compound, case, theory, remark, result
polar orthorhombic (Pca21) Hf0.5Zr0.5O2 with N on 6.25% of the anion sites and compensating vacancies on 3.12% of the O sites, "stress-free, one quasi-random Hf16Zr16O58N4 cell, single domain, axis 1 the long one and 3 along the polarization as counted from fluorite", r2SCAN+rVV10, not checked against measurements, piezoelectric stress constant e31 0.09 C m⁻²; piezoelectric stress constant e32 -1.09 C m⁻²; piezoelectric stress constant e15 -0.02 C m⁻²; piezoelectric stress constant e24 1.00 C m⁻²
"Gd–Si co-doped polar o-phase ZrO₂ (Pca2_1) with Gd on 12.5% and Si on 6.25% of cation sites, compensated by vacancies on 3.12% of O sites", "at zero stress, single quasirandom Zr₂₆Gd₄Si₂O₆₂ supercell without domain walls, tensor axes: 1 long axis, 3 along P (P = 0 in fluorite)", r²SCAN, not checked against measurements; the polar phase is strongly distorted, piezoelectric stress constant e31 -0.38 C m⁻²; piezoelectric stress constant e32 -0.93 C m⁻²; piezoelectric stress constant e15 0.08 C m⁻²; piezoelectric stress constant e24 0.75 C m⁻²
polar Pca2₁ ZrO₂ containing Sc on 12.5% of cation sites together with compensating O-site vacancies on 3.12% of O sites, "at zero stress, single quasirandom Zr₂₈Sc₄O₆₂ supercell without domain walls, tensor axes: 1 long axis, 3 along P (P = 0 in fluorite)", HSE, not checked against measurements; the polar phase is strongly distorted, piezoelectric stress constant e31 -0.01 C m⁻²; piezoelectric stress constant e32 -1.34 C m⁻²; piezoelectric stress constant e15 -0.03 C m⁻²; piezoelectric stress constant e24 0.66 C m⁻²
polar orthorhombic (Pca21) ZrO2 with Al on 6.25% of the cation sites and compensating vacancies on 1.56% of the O sites, "(111) film at 0% biaxial strain, one quasi-random Zr30Al2O63 cell, single domain, axis 1 the long one and 3 along the polarization as counted from fluorite", r2SCAN+rVV10, not checked against measurements, piezoelectric stress constant e31 -1.24 C m⁻²; piezoelectric stress constant e32 -2.08 C m⁻²; piezoelectric stress constant e15 -0.15 C m⁻²; piezoelectric stress constant e24 1.03 C m⁻²
"Gd–Ge co-doped polar o-phase ZrO₂ (Pca2_1) with Gd on 12.5% and Ge on 6.25% of cation sites, compensated by vacancies on 3.12% of O sites", "at zero stress, single quasirandom Zr₂₆Gd₄Ge₂O₆₂ supercell without domain walls, tensor axes: 1 long axis, 3 along P (P = 0 in fluorite)", GGA-PBEsol, not checked against measurements; the polar phase is strongly distorted, piezoelectric stress constant e31 1.41 C m⁻²; piezoelectric stress constant e32 -0.54 C m⁻²; piezoelectric stress constant e15 0.10 C m⁻²; piezoelectric stress constant e24 0.82 C m⁻²
"polar orthorhombic (Pca21) Hf0.5Zr0.5O2 with Y on 6.25% of the cation sites, Ge on 3.12% of the cation sites and compensating vacancies on 1.56% of the O sites", "stress-free, one quasi-random Zr15Hf14Y2GeO63 cell, single domain, axis 1 the long one and 3 along the polarization as counted from fluorite", DFT-LDA, not checked against measurements, piezoelectric stress constant e31 -0.86 C m⁻²; piezoelectric stress constant e32 -1.21 C m⁻²; piezoelectric stress constant e15 -0.03 C m⁻²; piezoelectric stress constant e24 0.69 C m⁻²
polar o-HfO₂ with 6.25% of the cations replaced by Ce, "(111) layer strained biaxially by +3%, random alloy modelled by a single Hf₃₀Ce₂O₆₄ SQS, no domain walls, long axis as 1 and polarization direction as 3, fluorite taken as the nonpolar reference", r²SCAN, not checked against measurements, piezoelectric stress constant e31 -5.47 C m⁻²; piezoelectric stress constant e32 -3.00 C m⁻²; piezoelectric stress constant e15 -0.84 C m⁻²; piezoelectric stress constant e24 0.58 C m⁻²
"wurtzite AlN with Sc on 50% of the cation sites, with the dopants confined to every second basal plane", "stress-free, Al24Sc24N48 cell, single domain", r²SCAN, -, "piezoelectric stress constant e31 -0.55 C m⁻²; piezoelectric stress constant e15 -0.30 C m⁻²; e31,f -1.71 C m⁻²"
polar o-HfO₂ with 12.5% of the cations replaced by Te, "at zero stress, single quasirandom Hf₂₈Te₄O₆₄ supercell without domain walls, tensor axes: 1 long axis, 3 along P (P = 0 in fluorite)", HSE, not checked against measurements, piezoelectric stress constant e31 -1.59 C m⁻²; piezoelectric stress constant e32 -0.95 C m⁻²; piezoelectric stress constant e15 -0.61 C m⁻²; piezoelectric stress constant e24 0.58 C m⁻²
"polar orthorhombic (Pca21) ZrO2 with Y on 12.5% of the cation sites and compensating vacancies on 3.12% of the O sites, with the dopants filling adjacent cation planes in turn, normal to the polar phase's c axis", "stress-free, Zr28Y4O62 cell, single domain, axis 1 the long one and 3 along the polarization as counted from fluorite", r²SCAN, not checked against measurements; the polar phase is strongly distorted, piezoelectric stress constant e31 0.40 C m⁻²; piezoelectric stress constant e32 -1.11 C m⁻²; piezoelectric stress constant e15 0.09 C m⁻²; piezoelectric stress constant e24 0.98 C m⁻²
"Y–Si co-doped polar o-phase HfO₂ (Pca2_1) with Y on 12.5% and Si on 6.25% of cation sites, compensated by vacancies on 3.12% of O sites", "at zero stress, single quasirandom Hf₂₆Y₄Si₂O₆₂ supercell without domain walls, tensor axes: 1 long axis, 3 along P (P = 0 in fluorite)", r2SCAN+rVV10, not checked against measurements; the polar phase is strongly distorted, piezoelectric stress constant e31 -2.08 C m⁻²; piezoelectric stress constant e32 -1.70 C m⁻²; piezoelectric stress constant e15 -0.08 C m⁻²; piezoelectric stress constant e24 0.68 C m⁻²
polar Pca2₁ Hf₀.₅Zr₀.₅O₂ containing Dy on 18.8% of cation sites together with compensating O-site vacancies on 4.69% of O sites, "at zero stress, single quasirandom Hf₁₃Zr₁₃Dy₆O₆₁ supercell without domain walls, tensor axes: 1 long axis, 3 along P (P = 0 in fluorite)", r2SCAN+rVV10, not checked against measurements; the polar phase is strongly distorted; a more distorted form of the stress-free polar phase is lower, piezoelectric stress constant e31 0.74 C m⁻²; piezoelectric stress constant e32 -0.32 C m⁻²; piezoelectric stress constant e15 0.17 C m⁻²; piezoelectric stress constant e24 0.44 C m⁻²
polar orthorhombic (Pca21) Hf0.5Zr0.5O2 with Sc on 6.25% of the cation sites and compensating vacancies on 1.56% of the O sites, "(001) film at -3% biaxial strain, one quasi-random Hf15Zr15Sc2O63 cell, single domain, axis 1 the long one and 3 along the polarization as counted from fluorite", DFT-LDA, not checked against measurements, piezoelectric stress constant e31 0.00 C m⁻²; piezoelectric stress constant e32 -1.76 C m⁻²; piezoelectric stress constant e15 0.14 C m⁻²; piezoelectric stress constant e24 1.00 C m⁻²
polar orthorhombic (Pca21) Hf0.5Zr0.5O2 with Sc on 18.8% of the cation sites and compensating vacancies on 4.69% of the O sites, "stress-free, one quasi-random Hf13Zr13Sc6O61 cell, single domain, axis 1 the long one and 3 along the polarization as counted from fluorite", r²SCAN, not checked against measurements; the polar phase is strongly distorted; a more distorted form of the stress-free polar phase is lower, piezoelectric stress constant e31 1.20 C m⁻²; piezoelectric stress constant e32 -0.65 C m⁻²; piezoelectric stress constant e15 0.44 C m⁻²; piezoelectric stress constant e24 1.10 C m⁻²
polar Pca2₁ ZrO₂ containing Sc on 6.25% of cation sites together with compensating O-site vacancies on 1.56% of O sites, "(001) layer strained biaxially by -2%, random alloy modelled by a single Zr₃₀Sc₂O₆₃ SQS, no domain walls, long axis as 1 and polarization direction as 3, fluorite taken as the nonpolar reference", GGA-PBEsol, not checked against measurements, piezoelectric stress constant e31 -0.47 C m⁻²; piezoelectric stress constant e32 -1.76 C m⁻²; piezoelectric stress constant e15 -0.01 C m⁻²; piezoelectric stress constant e24 0.90 C m⁻²
wurtzite AlN containing 41.7 at.% scandium relative to total cations, "(0001) film, biaxial strain ε = -1%, one Al₂₈Sc₂₀N₄₈ quasirandom cell, no domain walls", GGA-PBEsol, not checked against measurements, "piezoelectric stress constant e31 -0.80 C m⁻²; piezoelectric stress constant e15 -0.27 C m⁻²; e31,f -2.94 C m⁻²"